Calculated properties

Ba₃B₂Ti₃O₁₂ (P-62m), (0001)-plane biaxial strain: +1.6%
functional: HISS
theoretical lowest direct band-gap energy E_dir: 4.948 eV

GaPd₂La (R-3m), lattice fixed to that of LaPd₂Sn
functional: optB86b-vdW
density of states within about 0.2 eV of the Fermi energy: 0.545 states/eV per atom
avg. Fermi velocity vF: 5.522 10⁵ m/s

ZrHfGe₂ (P4/mmm)
functional: GGA-PBEsol
ΔHf: -0.7 eV atom⁻¹

GaCuLa₂Sb (P4/mmm)
functional: MACE-MPA-0 (machine-learned potential)
ΔHf: -0.5 eV atom⁻¹

ScLa₃S₄ (Pm-3m)
functional: r2SCAN-L
ΔHf: -2.2 eV atom⁻¹

Ti4TaW3Al2 (P4mm)
functional: GGA-PBEsol
density of states within about 0.2 eV of the Fermi energy: 0.758 states/eV per atom
VRH shear modulus G: 66.72 GPa
isotropic Young's modulus in the Voigt–Reuss–Hill (VRH) scheme: 176.6 GPa
elastic modulus C11: 250.7 GPa
elastic modulus C12: 141.7 GPa
elastic modulus C13: 119.7 GPa

IrTaGe (P-6m2)
functional: MACE-MPA-0 (machine-learned potential)
ΔHf: -0.5 eV atom⁻¹

B2NP (P-4m2), +1.6% biaxial strain in the (001) plane
functional: LDA
theoretical lowest direct band-gap energy E_dir: 0.385 eV